DFT results

Calculations on BaAg2S2 in P-3m1 with r²SCAN yield a magnetic moment of 0.00 μB/atom.
Calculations on C1 Ga2 Nb4 in F-43m, cubic with r²SCAN yield a V/N of 15.2 Å3/atom.
Calculations on Mg4 O9 V2 in P-3c1, trigonal with HSE yield a calculated VBM–CBM gap of 3.51 eV.
Calculations on tetradymite (Bi2Te2S) with r2SCAN+D4 yield a B_0 of 27 GPa.
With r²SCAN, we obtain for the (0001) surface of Gd3InO6 in R-3 (remark: may be polar) a surface formation energy of 1.36 J m⁻².
Calculations on the (22-1) surface plane of Ag1 C2 La1 O6 in C2/c, monoclinic with r²SCAN yield a surface formation energy of 0.41 J m⁻².
With the study of doping limits (r2SCAN, against HSE06's band edges), we obtain for alpha-quartz germanium(IV) oxide in P3121, trigonal a p-type doping limit relative to the valence band maximum of 1.39 eV.
Calculations on O32 Pb16 Ti7 Zr1 in Cm, monoclinic with r2SCANh yield a calculated band gap with SOC of 3.39 eV and a mass per unit volume of 7.02 g/cm^3.
Calculations on Sc32AuSb31 in Im-3m with r²SCAN (remark: the magnetic order is undecided) yield a magnetic moment of 0.11 μB/atom.
Calculations on Au1 P1 Sr2 in P21/m, monoclinic with r2SCAN+rVV10 yield a magnetic moment of 0.00 μB/atom.
Calculations on CdInAsS in R3m with HSE06+D3 yield a magnetic moment of 0.00 μB/atom.
Calculations on the (100) surface plane of Au1 Rh1 Te4 in P2/m, monoclinic with r2SCAN+rVV10 yield a surface formation energy of 0.45 J m⁻².
Calculations on the (20-1) surface plane of Hf1 Se6 Ta2 in C2/m, monoclinic with r2SCAN+D4 yield an electron work function of 4.98 eV.
With HSE, we obtain for B2 N4 Sr3 in Pm-3m, cubic a calculated VBM–CBM gap of 3.07 eV.
With r²SCAN, we obtain for Ca2 Nb1 O4 in Pbam, orthorhombic a V/N of 12.8 Å3/atom.
Calculations on Ge on N's site in Zn(N3)2 in P21/c with the study of a defect (r2SCAN+rVV10, against HSE06's band edges) yield a formation energy of the defect with the Fermi level at mid-gap, under growth conditions that favour it of 3.55 eV.